Computed values

Compound & Case & Method & Remark & ⁶⁹Ga isotropic hyperfine coupling [MHz] & Ga-69 dipolar hyperfine constant A$_{dip}$ (A∥ = A$_{iso}$ + 2A_dip) [MHz] \\
\hline
GaN & P replacing N adjacent to Fe replacing Ga (PN–FeGa), charge 0, spin 5/2, about C3v symmetry, nucleus: Ga with 4 N at 1.94 to 1.96 Å, 4.8 Å from the atom with the most spin & DD-PBE0 on HSE06 geometries & the isotropic part lacks core polarization & 2.94 & 0.46 \\